| Formula | Theory | Remark | Result |
|---|---|---|---|
| β-Al0.75Ga1.25O3/β-Al0.5Ga1.5O3 on β-Ga2O3(001) | a dielectric-dependent hybrid with spin–orbit coupling | this method failed a lab check: barrier for holes | VBO (β-Al0.75Ga1.25O3 relative to β-Al0.5Ga1.5O3) -0.0936 eV |
| Ge/GaAs0.125P0.625Sb0.25 interface (substrate: GaAs(110)) | HSE06 with spin–orbit coupling | - | VBO (Ge relative to GaAs0.125P0.625Sb0.25) 0.481 eV; computed energy gap of Ge 0.711 eV; computed energy gap of GaAs0.125P0.625Sb0.25 1.55 eV |
| β-Ga1.75Al0.25O3/β-Ga0.75Al1.25O3 interface (substrate: β-Ga1.75Al0.25O3(010)) | a dielectric-dependent hybrid with spin–orbit coupling | this method failed a lab check: barrier for holes | VBO (β-Ga1.75Al0.25O3 relative to β-Ga0.75Al1.25O3) 0.103 eV |
| AlN/Ga0.75Al0.25N interface (substrate: GaN(0001)) | HSE06 with spin–orbit coupling | this method failed a lab check: barrier for holes | VBO (AlN relative to Ga0.75Al0.25N) -0.305 eV |
| SrTiO3/CaSnO3 on SrTiO3(001) | a dielectric-dependent hybrid with spin–orbit coupling | - | VBO (SrTiO3 relative to CaSnO3) 1.11 eV; computed energy gap of SrTiO3 3.45 eV; computed energy gap of CaSnO3 5.19 eV |
| SrTi0.5Sn0.5O3/SrTiO3 interface (substrate: SrTiO3(001)) | a dielectric-dependent hybrid with spin–orbit coupling | - | VBO (SrTi0.5Sn0.5O3 relative to SrTiO3) -0.607 eV; computed energy gap of SrTi0.5Sn0.5O3 5.31 eV; computed energy gap of SrTiO3 3.45 eV |
| GaSb/In0.9375Al0.0625As0.6875Sb0.3125 interface (substrate: In0.75Al0.25As(001)) | HSE06 with spin–orbit coupling | - | VBO (GaSb relative to In0.9375Al0.0625As0.6875Sb0.3125) 0.299 eV; computed energy gap of GaSb 0.687 eV |
| β-Ga2O3/β-Al0.25In0.25Ga1.5O3 interface (substrate: β-Al0.5Ga1.5O3(010)) | a dielectric-dependent hybrid with spin–orbit coupling | this method failed a lab check: barrier for holes | VBO (β-Ga2O3 relative to β-Al0.25In0.25Ga1.5O3) -0.0716 eV |